DFT results

DFT-r2SCAN run on amorphous mixed oxide of indium, gallium and zinc in the atomic proportions 4:1:1, Zn atom (bonded to 4 O; 2.31 Å from the defect) at interstitial H (charge +1; as a hydroxyl; nearest metals Zn at 2.2 Å, Zn at 2.3 Å, In at 2.7 Å, In at 2.7 Å and In at 2.8 Å) (remark: such values missed their lab check; a learned potential made the glass; includes a lasting rearrangement of the glass; the sign means little, as η is near 1) finished: quadrupole coupling C_Q of ⁶⁷Zn = -16.9 MHz, field-gradient asymmetry η = 0.99